[r2SCAN+SOC] (10-11)-oriented InZn2Sb2 surface [P-3m1], 13.4 Å thick layer (remark: doubtful: it includes the strain energy of another functional's geometry): surface energy per unit area = 0.33 J/m²
[r2SCAN+rVV10] (110)-oriented HgAg2GeSe2Te2 surface [Fmm2], 12.3 Å thick layer (remark: doubtful: the cells may differ in a second way, such as a distortion that only some of them made, so their differences needn't come from the stated change): surface energy per unit area = 0.46 J/m²
[DFT-PBEsol] CaV2O6 [C2/c], (010) surface, 9.8 Å film: surface energy per unit area = 0.48 J/m²
[PET-OMAD-S (machine-learned potential)] (110)-oriented AlAg2Y3 surface [P4/mmm], 5.0 Å thick layer: surface energy per unit area = 1.00 J/m²
[MACE-MPA-0 (machine-learned potential)] (110)-oriented Ag3La5 surface [P4/mmm], 5.3 Å thick layer: surface energy per unit area = 0.66 J/m²
[SevenNet-0 (machine-learned potential)] Mg8Bi [I4/mmm], (100) surface, 19.4 Å film: surface energy per unit area = 0.52 J/m²
[TM] (010)-oriented NiNbZrP surface [P21/m], 8.9 Å thick layer (remark: doubtful: it includes the strain energy of another functional's geometry): surface energy per unit area = 2.67 J/m²
[DFT (LDA)] HfAu2Zn [Fm-3m], (110) surface, 9.2 Å film: surface energy per unit area = 1.97 J/m²
[DFT-PBEsol] (010)-oriented Al5Fe6Mn surface [Cmmm], 18.0 Å thick layer: surface energy per unit area = 2.34 J/m²
[hybrid DFT (HSE06)] (010)-oriented BiSn2AgNi3 surface [Cm], 10.4 Å thick layer (remark: doubtful: it includes the strain energy of another functional's geometry): surface energy per unit area = 0.93 J/m²
[LAK] (010)-oriented Ca2PF surface [Pmmn], 4.2 Å thick layer (remark: doubtful: it includes the strain energy of another functional's geometry): surface energy per unit area = 0.74 J/m²
[PET-OMat-S (machine-learned potential)] (001)-oriented Ir2Cr surface [Cmcm], 10.6 Å thick layer: surface energy per unit area = 2.44 J/m²
[r2SCAN+SOC] La6SbTe3S2 [C2/m], (010) surface, 13.0 Å film (remark: doubtful: it includes the strain energy of another functional's geometry): surface energy per unit area = 0.88 J/m²
[DFT (r2SCAN)] PtBi2Se [R-3m], (11-20) surface, 5.9 Å film: surface energy per unit area = 0.59 J/m²
[PET-OMat-S (machine-learned potential)] Fe6CoPd5 [Immm], (001) surface, 5.6 Å film: surface energy per unit area = 1.75 J/m²
[DFT-PBEsol] HfFe4Ge2 [P42/mnm], (100) surface, 3.5 Å film: surface energy per unit area = 2.24 J/m²
[mBEEF] Ge2Te3 [R-3m], (11-20) surface, 8.1 Å film (remark: doubtful: it includes the strain energy of another functional's geometry): surface energy per unit area = 0.12 J/m²
[BLYP] (10-10)-oriented Sn2RhLa6 surface [P-62m], 7.3 Å thick layer (remark: doubtful: it includes the strain energy of another functional's geometry): surface energy per unit area = 0.66 J/m²
[MACE-MPA-0 (machine-learned potential)] dicobalt nitride (Co2N) [Pnnm], (100) face, 10.6 Å thick layer: surface energy per unit area = 1.55 J/m²
[PET-OMat-S (machine-learned potential)] ThRuSi3 [I4mm], (100) surface, 4.2 Å film: surface energy per unit area = 1.45 J/m²
[r2SCAN+rVV10] (100)-oriented Co3Ru2 surface [C2/m], 3.6 Å thick layer (remark: doubtful: it includes the strain energy of another functional's geometry): surface energy per unit area = 2.95 J/m²
[hybrid DFT (HSE06)] MgCoGa2 [P21/c], (010) surface, 10.7 Å film (remark: doubtful: it includes the strain energy of another functional's geometry): surface energy per unit area = 1.58 J/m²
[r2SCAN+SOC] PbSn4S5 [I4], (100) surface, 18.3 Å film (remark: doubtful: it includes the strain energy of another functional's geometry): surface energy per unit area = -0.11 J/m²
[r2SCAN+SOC] (110)-oriented InRu4Hf5 surface [P4/mmm], 9.0 Å thick layer (remark: doubtful: it includes the strain energy of another functional's geometry): surface energy per unit area = 2.14 J/m²
[hybrid DFT (HSE06)] (100)-oriented AcHO2 surface [P21], 8.5 Å thick layer: surface energy per unit area = 0.47 J/m²
[DFT (r2SCAN)] Zr5Fe4Rh [P4/mmm], (110) surface, 6.7 Å film: surface energy per unit area = 1.87 J/m²
[BEEF-vdW] Ti2CoNi2Si4 [P3m1], (11-20) surface, 5.8 Å film (remark: doubtful: it includes the strain energy of another functional's geometry): surface energy per unit area = 2.02 J/m²
[DFT (r2SCAN)] (100)-oriented Au2GdSi2 surface [I4/mmm], 6.3 Å thick layer: surface energy per unit area = 1.24 J/m²
[DFT (r2SCAN)] (100)-oriented ZnCd2SeTe2 surface [Cmc21], 19.8 Å thick layer: surface energy per unit area = 0.27 J/m²
[r2SCAN+D3(BJ)-ATM+SOC] Ag2HgSnS3Te [Cm], (010) surface, 4.1 Å film (remark: doubtful: it includes the strain energy of another functional's geometry): surface energy per unit area = 0.47 J/m²
[DFT (LDA)] (100)-oriented ZnNiYSi2 surface [I-4m2], 3.9 Å thick layer (remark: doubtful: it includes the strain energy of another functional's geometry): surface energy per unit area = 1.93 J/m²
[N12] (11-20)-oriented Sn2CuAuPd surface [P3m1], 8.8 Å thick layer (remark: doubtful: it includes the strain energy of another functional's geometry): surface energy per unit area = 0.76 J/m²